Calculated properties

crystal & space group & case & measured & theory & remark & result \\
\hline
ZnS & - & (10-10)-cut slab, film thickness ~10 Å & - & HSE06 & - & ionisation energy 6.64 eV \\
rhombohedral ordered GeSe0.75S0.25 & R3m & - & - & rev-vdW-DF2 & - & volumetric mass density 5.132 g cm⁻³; average nearest-neighbor distance 2.588 Å; length of lattice vector a 7.847 Å; unit-cell parameter c 10.19 Å; average distance between Se and its 3 nearest neighbours 2.690 Å; average distance between S and its 3 nearest neighbours 2.520 Å \\
monoclinic AuCu3Sn4 & P2/m & neutral Sn on the Cu site (site 1 of 3), 32 atoms per supercell, pure elements as reference & - & r2SCAN & - & ΔEf 1.06 eV \\
trigonal ordered Ge0.25Si0.75 & P3m1 & neutral Si vacancy (site 7 of 9), 48 atoms/cell & - & AM05 & doubtful & cell spin magnetic moment 0.198 Bohr magnetons; largest local spin magnetic moment μ_spin 0.017 Bohr magnetons \\
TaW2SnSe3S5 & P3m1 & - & - & PBE+D3(BJ) & - & DOS within ~0.4 eV of EF 0.323 states/eV per atom \\
Li4SiGeO6 & Cm & - & - & rigid-ion Morse (force field) & - & aggregate shear-wave velocity VS 3.430 km s⁻¹; Debye temperature from elastic constants 519.7 K \\
tetragonal CoAgAl2 (110) surface & P4/mmm & film thickness 8.1 Å & - & PBEsol & - & surface energy per unit area 1.61 J m-2 \\
monoclinic ordered W0.4Mo0.6 (100) surface & C2/m & film thickness 19.2 Å & - & PBEsol & - & average nearest-neighbor distance 2.644 Å; slab thickness d between the centres of the outermost atoms 17.60 Å; min. internuclear distance 2.504 Å \\
trigonal MnFeNi & P3m1 & Cr-for-Fe substitution, 25% Cr doping & - & LDA & - & DOS within ~0.4 eV of EF 1.306 states/eV per atom \\
Sn2SSe & P21/m & - & - & rev-vdW-DF2 & - & mean interlayer d-spacing 11.48 Å \\
Pd & - & neutral interstitial H, 27 atoms per supercell, pure elements as reference & - & PBEsol & - & ΔEf -0.28 eV \\
BaAg5 & P6/mmm & neutral Ag vacancy (6-fold site), 36-atom cell & - & PBEsol & - & DOS within ~0.4 eV of EF 0.425 states/eV per atom \\
Sc2GaN3 & Immm & (010) surface, 4.5 Å film & - & PBE & - & surface energy per unit area 0.83 J m-2 \\
monoclinic VMoNi4 & C2/m & - & - & revPBE & - & ΔHf -0.16 eV per atom \\
tetragonal ordered ZnTe0.5Se0.5 & P-4m2 & - & ZnTe0.5Se0.5 (alloy, F-43m): band gap 2.12 eV & HSE06@PBE & - & calculated largest spacing between adjacent energy levels near the Fermi level 1.876 eV; calculated E_LUMO − E_HOMO 1.876 eV \\
orthorhombic ordered In0.8Ga0.2As (010) surface & Imm2 & film thickness 10.8 Å & - & r2SCAN & - & EA 4.15 eV \\